DFT results

compound & symmetry & case & functional & remark & result \\
\hline
c-silicon & - & Zn_Si–Si_i center, M_tot = 0 μ_B at q = +2, M_tot = 1 μ_B at q = +1 & HISS & it has rearranged away from the named sites; such values missed their lab check & E(q = +2, Req of q = +1) − E(q = +2, Req of q = +2) 0.01 eV; Huang–Rhys factor in charge state +2, starting from the geometry of charge state +1 0.33; effective phonon frequency ħΩ for charge state +2 in the +2/+1 configuration coordinate diagram 35 meV; E(q = +1, Req of q = +2) − E(q = +1, Req of q = +1) 0.01 eV; Huang–Rhys factor in charge state +1, starting from the geometry of charge state +2 0.32; effective phonon frequency ħΩ for charge state +1 in the +2/+1 configuration coordinate diagram 35 meV \\
polar orthorhombic hafnia & Pca21 & O_i center, M_tot = 0 μ_B at q = 0, M_tot = 1 μ_B at q = -1 & DD-r2SCAN & a lower electronic state was found; one charge is never the lowest (negative U); such values missed their lab check & E(q = 0, Req of q = -1) − E(q = 0, Req of q = 0) 2.95 eV; Huang–Rhys factor in charge state 0, starting from the geometry of charge state -1 55; effective phonon frequency ħΩ for charge state 0 in the 0/-1 configuration coordinate diagram 51 meV; effective phonon frequency ħΩ for charge state -1 in the 0/-1 configuration coordinate diagram 38 meV \\
B4 zinc(II) oxide & - & In_Zn–V_O center, net magnetization 0 μB (q = +3), 1 μB (q = +2), metastable geometry for q = +3 & DD-r2SCAN & one charge is never the lowest (negative U); the pair isn't bound at some charges; such values missed their lab check & E(q = +3, Req of q = +2) − E(q = +3, Req of q = +3) 1.06 eV; E(q = +2, Req of q = +3) − E(q = +2, Req of q = +2) 1.47 eV \\
gallium aluminum arsenide Ga7AlAs8 & F-43m & Ru_Al center, atomically ordered alloy & r2SCAN with HSE06 band edges & unreliable, as a larger cell changes the relaxation energy greatly & reorganization energy for electron capture by the q = +1 defect 0.15 eV; average phonon energy for electron capture in charge state +1 23 meV \\
ZB gallium(III) arsenide & - & C_As–V_As center, M_tot = 0 μ_B at q = +2, M_tot = 1 μ_B at q = +1 & DD-r2SCAN & one charge is never the lowest (negative U); such values missed their lab check & E(q = +2, Req of q = +1) − E(q = +2, Req of q = +2) 0.54 eV; Huang–Rhys factor in charge state +2, starting from the geometry of charge state +1 42; effective phonon frequency ħΩ for charge state +2 in the +2/+1 configuration coordinate diagram 13 meV; E(q = +1, Req of q = +2) − E(q = +1, Req of q = +1) 0.35 eV; Huang–Rhys factor in charge state +1, starting from the geometry of charge state +2 30; effective phonon frequency ħΩ for charge state +1 in the +2/+1 configuration coordinate diagram 12 meV \\
alpha-Al2O3 & R-3c & Mo on Al's site, net spin 0 μB at charge -3 and 1 μB at charge -4, in a metastable form at charge -3 & HISS & a lower electronic state was found; an unsure charge correction; such values missed their lab check & E(q = -3, Req of q = -4) − E(q = -3, Req of q = -3) 1.12 eV; Huang–Rhys factor in charge state -3, starting from the geometry of charge state -4 15; effective phonon frequency ħΩ for charge state -3 in the -3/-4 configuration coordinate diagram 66 meV; E(q = -4, Req of q = -3) − E(q = -4, Req of q = -4) 1.12 eV; Huang–Rhys factor in charge state -4, starting from the geometry of charge state -3 15; effective phonon frequency ħΩ for charge state -4 in the -3/-4 configuration coordinate diagram 66 meV \\
zinc blende boron nitride & - & H_i center, net magnetization 1 μB (q = 0), 0 μB (q = -1), metastable geometry for q = 0 & DD-r2SCAN & such values missed their lab check & E(q = 0, Req of q = -1) − E(q = 0, Req of q = 0) 1.94 eV; Huang–Rhys factor in charge state 0, starting from the geometry of charge state -1 17; effective phonon frequency ħΩ for charge state 0 in the 0/-1 configuration coordinate diagram 109 meV; E(q = -1, Req of q = 0) − E(q = -1, Req of q = -1) 1.25 eV; Huang–Rhys factor in charge state -1, starting from the geometry of charge state 0 12; effective phonon frequency ħΩ for charge state -1 in the 0/-1 configuration coordinate diagram 103 meV \\
4H-SiC & P63mc & interstitial Ru, net spin 0 μB at charge +2 and 1 μB at charge +1 & HSE06 & such values missed their lab check & E(q = +2, Req of q = +1) − E(q = +2, Req of q = +2) 0.42 eV; Huang–Rhys factor in charge state +2, starting from the geometry of charge state +1 6.8; effective phonon frequency ħΩ for charge state +2 in the +2/+1 configuration coordinate diagram 54 meV; E(q = +1, Req of q = +2) − E(q = +1, Req of q = +1) 0.28 eV; Huang–Rhys factor in charge state +1, starting from the geometry of charge state +2 5.2; effective phonon frequency ħΩ for charge state +1 in the +2/+1 configuration coordinate diagram 44 meV \\
monoclinic gallium(III) oxide & - & N_O–V_O center, 4-fold Ga-coordinated O site (mean distance 2.01 Å) and 4-fold Ga-coordinated O site (mean distance 2.01 Å), total magnetic moment 1 μB for q = +2 and 0 μB for q = +1, metastable configuration for q = +2 & HISS & such values missed their lab check & E(q = +2, Req of q = +1) − E(q = +2, Req of q = +2) 1.61 eV; Huang–Rhys factor in charge state +2, starting from the geometry of charge state +1 46; effective phonon frequency ħΩ for charge state +2 in the +2/+1 configuration coordinate diagram 31 meV; E(q = +1, Req of q = +2) − E(q = +1, Req of q = +1) 1.74 eV; Huang–Rhys factor in charge state +1, starting from the geometry of charge state +2 39; effective phonon frequency ħΩ for charge state +1 in the +2/+1 configuration coordinate diagram 40 meV \\
cubic yttria & Ia-3 & Ti_Y center, at the Y site with 6 O neighbors (average distance 2.28 Å), spin moment 1 μB in the +2 charge state and 0 μB in the +1 charge state, with the +1 charge state in a metastable structure & DD-r2SCAN & from an extrapolated curve; such values missed their lab check & E(q = +2, Req of q = +1) − E(q = +2, Req of q = +2) 1.51 eV; Huang–Rhys factor in charge state +2, starting from the geometry of charge state +1 44 \\
α-quartz silicon dioxide & P3221 & C_O–Cu_i center, M_tot = 1 μ_B at q = +2, M_tot = 2 μ_B at q = +1 & HSE06 & may be a broken-symmetry spin state; the spin is unsure; such values missed their lab check & E(q = +2, Req of q = +1) − E(q = +2, Req of q = +2) 1.12 eV; E(q = +1, Req of q = +2) − E(q = +1, Req of q = +1) 1.13 eV \\
diamond (carbon) & - & Mg_C–V_C center, M_tot = 3 μ_B at q = -1, M_tot = 2 μ_B at q = -2 & r²SCAN & the spin is unsure; such values missed their lab check & E(q = -1, Req of q = -2) − E(q = -1, Req of q = -1) 0.08 eV; Huang–Rhys factor in charge state -1, starting from the geometry of charge state -2 1.1; effective phonon frequency ħΩ for charge state -1 in the -1/-2 configuration coordinate diagram 74 meV; E(q = -2, Req of q = -1) − E(q = -2, Req of q = -2) 0.10 eV; Huang–Rhys factor in charge state -2, starting from the geometry of charge state -1 1.3; effective phonon frequency ħΩ for charge state -2 in the -1/-2 configuration coordinate diagram 74 meV \\
tetragonal SrTiO3 & I4/mcm & Ir on Ti's site, net spin 1 μB at charge 0 and 0 μB at charge -1 & HSE06 & depends on the cell's size; may include a distortion of the host itself; such values missed their lab check & E(q = 0, Req of q = -1) − E(q = 0, Req of q = 0) 0.80 eV; Huang–Rhys factor in charge state 0, starting from the geometry of charge state -1 14; effective phonon frequency ħΩ for charge state 0 in the 0/-1 configuration coordinate diagram 48 meV; E(q = -1, Req of q = 0) − E(q = -1, Req of q = -1) 0.80 eV; Huang–Rhys factor in charge state -1, starting from the geometry of charge state 0 13; effective phonon frequency ħΩ for charge state -1 in the 0/-1 configuration coordinate diagram 50 meV \\
hexagonal lanthana & P-3m1 & Bi_La center, net magnetization 0 μB (q = 0), 1 μB (q = -1), metastable geometry for q = 0 & DD-r2SCAN & one charge is never the lowest (negative U); such values missed their lab check & E(q = 0, Req of q = -1) − E(q = 0, Req of q = 0) 1.51 eV; Huang–Rhys factor in charge state 0, starting from the geometry of charge state -1 63; effective phonon frequency ħΩ for charge state 0 in the 0/-1 configuration coordinate diagram 21 meV; effective phonon frequency ħΩ for charge state -1 in the 0/-1 configuration coordinate diagram 22 meV \\
InGaZnO4 & P2/m & Sn on Ga's site next to a vacancy of Ga, with its cations ordered, net spin 2 μB at charge 0 and 1 μB at charge -1 & DD-r2SCAN & one charge is never the lowest (negative U); the spin is unsure; such values missed their lab check & E(q = 0, Req of q = -1) − E(q = 0, Req of q = 0) 1.04 eV; Huang–Rhys factor in charge state 0, starting from the geometry of charge state -1 36; effective phonon frequency ħΩ for charge state 0 in the 0/-1 configuration coordinate diagram 24 meV; E(q = -1, Req of q = 0) − E(q = -1, Req of q = -1) 1.35 eV; Huang–Rhys factor in charge state -1, starting from the geometry of charge state 0 41; effective phonon frequency ħΩ for charge state -1 in the 0/-1 configuration coordinate diagram 29 meV \\
β-silicon nitride & - & O_i–O_i center, net magnetization 0 μB (q = -2), 1 μB (q = -3), metastable geometry for q = -2 & r²SCAN & a lower electronic state was found; one charge is never the lowest (negative U); the pair isn't bound at some charges; from an extrapolated curve; such values missed their lab check & E(q = -3, Req of q = -2) − E(q = -3, Req of q = -3) 3.71 eV; Huang–Rhys factor in charge state -3, starting from the geometry of charge state -2 92 \\